Computed values

With GGA-PBE, we obtain for strontium lanthanum tantalum arsenide (Sr2LaTaAs4) (C2/m, No. 12) (+1% uniaxial strain along [010], other dimensions held) an average nearest-neighbour interatomic distance of 2.841 Å, a min. Sr–1NN distance of 3.097 Å and a first-shell Sr bond distance (max.) of 3.238 Å.